{"formula": "Mo-O bond cleavage in MoO2(OH)-OMoO2OH by (COOH)2(aq), with MoO2(OH)-OMoO2OH as a model cluster for MoO3", "case": "with 3 extra explicit water molecules and 1 M etchant, route where the new group first attaches to the metal", "xc": "PBE0-D3(BJ)/SMD//B3LYP-D4", "remark": "this method missed its lab check; the change with temperature is unreliable; rough, as its top isn't a saddle; the metal has fewer neighbors than in many solids, so may react far more easily than its film; the metal may hold too few waters; ωB97M-V's barriers on metals are below measured ones; forms with a further bridge, which can be much lower, were left out", "lg(k/s⁻¹) per bond from Eyring theory at 80 °C and c(etchant) = 1 mol/L": 5.3}